Calculated properties

Formula & Space group & System & Method & ΔH$_f$ [eV/atom] \\
\hline
KRuI$_3$ & P6$_3$/mmc & - & r²SCAN+rVV10 & -0.60 \\
ordered HfSe$_{0.5}$S$_{2.5}$ & Pm & - & HSE06+D3 & -1.34 \\
LiMo2O4 & R3m & - & r²SCAN & -2.07 \\
Te$_2$Cl & Pnma & - & HSEsol & -0.25 \\
Ca$_3$Mn$_2$O$_5$ & C2/m & - & r²SCAN+U & -2.74 \\
NbSeBr & P-1 & - & r²SCAN & -1.07 \\
ThFe$_8$Al$_4$ & I4/mmm & - & PBE & -0.24 \\
LaCuO2 & Pa-3 & - & PBE & -2.15 \\
Li$_3$Ca$_2$ZnN$_3$ & P-6m2 & - & r²SCAN & -0.55 \\
CsFe(CO$_3$)$_2$ & P-3 & - & r²SCAN & -1.61 \\
K$_2$HfBr$_6$ & I4/m & - & r²SCAN+rVV10 & -1.82 \\
Li2Au2I5Br3 & P1 & no spin & r²SCAN+rVV10 & -0.59 \\
CsK$_3$Te & Pm-3m & - & r²SCAN+rVV10 & -0.57 \\
HgInAlTe4 & I-4 & - & HSE06 & -0.47 \\
Cs$_2$AuCrCl$_6$ & I4/mmm & - & r²SCAN+U & -1.53 \\
Ti$_2$ReNi$_9$ & R-3m & - & r²SCAN & -0.28 \\